We ran PBEsol with a finer k-mesh on r2SCAN+rVV10 geometries on a wurtzite-phase Zn0.67Mg0.33O (0001) layer between two grounded Ti (0001) contacts (monodomain ordered-alloy slab of 8 cation planes, minority cations forming zigzag chains, hcp Ti strained to be commensurate with the slab) (remark: the same calculation in r2SCAN+rVV10 missed its lab check; an electrode reconstructed; an interface reacted; a band edge is near the Fermi level in r2SCAN+rVV10, so carriers may spill into the film; includes any change in the interface's bonding) and found that its change in the interfacial barrier E_C − E_F on ferroelectric switching (P away from minus toward the electrode) is -0.18 eV.
We ran TASK on r2SCAN+rVV10 geometries on a shorted parallel-plate capacitor made of (0001)-oriented WZ Al0.67Sc0.33N and (111)-oriented, titanium-terminated TiN electrodes (8 cation planes thick, ordered alloy with zigzag chains of the rarer cation, rock-salt TiN strained to fit the film, single domain, with Y in place of all the outermost cations at its top interface, at the top electrode) (remark: the same calculation in r2SCAN+rVV10 missed its lab check; the electrode is strained by up to 5.6%; an interface reacted; carriers spilled into the film in r2SCAN+rVV10, so barriers and fields reflect a pinned band edge, not the interface; includes any change in the interface's bonding) and found that its change in the interfacial barrier E_C − E_F on ferroelectric switching (P away from minus toward the electrode) is -2.04 eV.
When a shorted parallel-plate capacitor made of (0001)-oriented WZ GaN and (111)-oriented, vanadium-terminated VN electrodes (8 cation layers thick, rock-salt VN strained to match the film, single domain) is calculated with PBEsol on r2SCAN+rVV10 geometries (remark: the same calculation in r2SCAN+rVV10 missed its lab check; an interface reacted; carriers spilled into the film in r2SCAN+rVV10, so barriers and fields reflect a pinned band edge, not the interface; includes any change in the interface's bonding), the change in the interfacial barrier E_C − E_F on ferroelectric switching (P away from minus toward the electrode) is -1.99 eV.
When a wurtzite Al0.67Sc0.33N(0001) film sandwiched between two Pt(111) electrodes under short-circuit boundary conditions (8 cation planes thick, ordered alloy with zigzag chains of the rarer cation, fcc Pt strained to fit the film, abrupt single-domain model, with 1 N removed and 1 O added for each outermost cation at its top interface, at the top electrode) is calculated with r2SCAN+rVV10 (remark: this method missed its lab check; a band edge is near the Fermi level in r2SCAN+rVV10, so carriers may spill into the film; includes any change in the interface's bonding), the change in the interfacial barrier E_C − E_F on ferroelectric switching (P away from minus toward the electrode) is 1.92 eV and the effective screening length λ is 0.085 angstrom.
We ran PBEsol on r2SCAN+rVV10 geometries on a shorted capacitor of polar (Pca21) Hf0.5Zr0.5O2 (001) between Ti-ended TiN(111) electrodes (8 cation planes thick, ordered alloy, rock-salt TiN strained to fit the film, abrupt single-domain model, polarization counted from cubic fluorite, with W in place of all the outermost cations and 1 O added for each outermost cation at its top interface, at the bottom electrode) (remark: the same calculation in r2SCAN+rVV10 missed its lab check; sensitive to spin; includes any change in the interface's bonding) and found that its change in the interfacial barrier E_C − E_F on ferroelectric switching (P away from minus toward the electrode) is 0.62 eV.
We ran LDA on r2SCAN+rVV10 geometries on a shorted capacitor of polar (Pca21) ZrO2 (001) between Ti-ended TiN(111) electrodes (10 cation planes thick, rock-salt TiN strained to fit the film, abrupt single-domain model, polarization counted from cubic fluorite) (remark: the same calculation in r2SCAN+rVV10 missed its lab check; a band edge is near the Fermi level in r2SCAN+rVV10, so carriers may spill into the film; electrons in the film probably pin an interface's barrier; includes any change in the interface's bonding) and found that its change in the interfacial barrier E_C − E_F on ferroelectric switching (P away from minus toward the electrode) is 0.53 eV.
We ran TASK on r2SCAN+rVV10 geometries on a wurtzite-phase Al0.86B0.14N (0001) layer between two grounded Ru (0001) contacts (monodomain ordered-alloy slab of 8 cation planes, minority cations forming zigzag chains, hcp Ru strained to be commensurate with the slab) (remark: the same calculation in r2SCAN+rVV10 missed its lab check; an interface reacted; includes any change in the interface's bonding) and found that its change in the interfacial barrier E_C − E_F on ferroelectric switching (P away from minus toward the electrode) is -0.68 eV.
When a wurtzite Al0.75Sc0.25N(0001) film sandwiched between two V(110) electrodes under short-circuit boundary conditions (8 layers of cations, ordered alloy, minority-cation zigzag chains, bcc V electrode at the film's in-plane lattice constant, monodomain) is calculated with PBEsol on r2SCAN+rVV10 geometries (remark: the same calculation in r2SCAN+rVV10 missed its lab check; the electrode is strained by up to 5.3%; an interface reacted; includes any change in the interface's bonding), the change in the interfacial barrier E_C − E_F on ferroelectric switching (P away from minus toward the electrode) is -0.51 eV.
We ran LDA on r2SCAN+rVV10 geometries on a wurtzite-phase ZnO (0001) layer between two grounded Zr (0001) contacts (8-cation-plane film, A3 (hcp) Zr strained to the film's in-plane lattice, single domain) (remark: the same calculation in r2SCAN+rVV10 missed its lab check; an interface reacted; sensitive to the k-mesh; a band edge is near the Fermi level in r2SCAN+rVV10, so carriers may spill into the film; includes any change in the interface's bonding) and found that its change in the interfacial barrier E_C − E_F on ferroelectric switching (P away from minus toward the electrode) is 0.02 eV.
When an MFM capacitor at 0 V (ferroelectric: Pca21 HfO2 (111), both electrodes: Pd (111)) (sharp-interface monodomain model, 6 cation planes, fcc Pd strained to the film's in-plane cell, cubic fluorite reference for P) is calculated with RPBE on r2SCAN+rVV10 geometries (remark: the same calculation in r2SCAN+rVV10 missed its lab check; includes any change in the interface's bonding), the change in the interfacial barrier E_C − E_F on ferroelectric switching (P away from minus toward the electrode) is 0.16 eV.
We ran PBEsol with a finer k-mesh on r2SCAN+rVV10 geometries on a shorted capacitor of wurtzite Al0.67Sc0.33N (0001) between Mo(110) electrodes (8 cation planes thick, ordered alloy with zigzag chains of the rarer cation, bcc Mo strained to fit the film, abrupt single-domain model, with W in place of the metal of the electrode's first plane at its top interface, at the top electrode) (remark: the same calculation in r2SCAN+rVV10 missed its lab check; includes any change in the interface's bonding) and found that its change in the interfacial barrier E_C − E_F on ferroelectric switching (P away from minus toward the electrode) is -0.45 eV.
When an orthorhombic (Pca2_1) HfO2(001) ferroelectric capacitor with Au(111) electrodes at zero bias (sharp-interface monodomain model, 8 cation planes, fcc Au strained to the film's in-plane cell, cubic fluorite reference for P) is calculated with PBEsol on r2SCAN+rVV10 geometries (remark: the same calculation in r2SCAN+rVV10 missed its lab check; an electrode reconstructed; includes any change in the interface's bonding), the change in the interfacial barrier E_C − E_F on ferroelectric switching (P away from minus toward the electrode) is -0.12 eV.